Computed values

α-aluminum oxide (space group R-3c), defect pair of Al-site Si and Al-site Zn (SiAl–ZnAl), minimum-energy configuration at every charge state by hybrid DFT (HSE06) (remark: the supercell may bias an open shell's anisotropy; not checked against measurements) -> change in formation energy at a hydrostatic volume change of -1.5% (charge +1, Fermi level at the valence band top) 41 meV, change in formation energy at a hydrostatic volume change of +1.5% (charge +1, Fermi level at the valence band top) -41 meV, change in formation energy at -2% biaxial strain in the (001) plane (charge +1, Fermi level at the valence band top) 127 meV, change in formation energy at +2% biaxial strain in the (001) plane (charge +1, Fermi level at the valence band top) 63 meV, change in formation energy at -1% strain under uniaxial stress along [100] in the most favourable orientation (charge +1, Fermi level at the valence band top) 0 meV, change in formation energy at +1% strain under uniaxial stress along [100] in the most favourable orientation (charge +1, Fermi level at the valence band top) -14 meV
2H-aluminum nitride, defect pair of Al-site Ca and an interstitial H atom (Ca_Al–H_i), minimum-energy configuration at every charge state by hybrid DFT (HSE06) (remark: not checked against measurements) -> change in formation energy at a hydrostatic volume change of -1.5% (charge 0) 275 meV, change in formation energy at a hydrostatic volume change of +1.5% (charge 0) -270 meV, change in formation energy at -2% biaxial strain in the (001) plane (charge 0) 602 meV, change in formation energy at +2% biaxial strain in the (001) plane (charge 0) -624 meV, change in formation energy at -1% strain under uniaxial stress along [100] in the most favourable orientation (charge 0) 107 meV, change in formation energy at +1% strain under uniaxial stress along [100] in the most favourable orientation (charge 0) -112 meV